{"formula": "monoclinic ZrO2", "sg": "P21/c", "case": "Cl on O's site next to Ge on Zr's site, charge 0, spin 1/2, on the O site with 3 Zr at a mean 2.09 Å, about C1 symmetry, nucleus: O with 3 Zr at 2.11 to 2.19 Å, 2.49 Å from the atom with the most spin", "xc": "r²SCAN on HSE06 geometries", "remark": "this charge is never the stable one", "¹⁷O NQCC [MHz]": -0.48, "Voronoi atomic spin population ρ [electrons]": 0.049}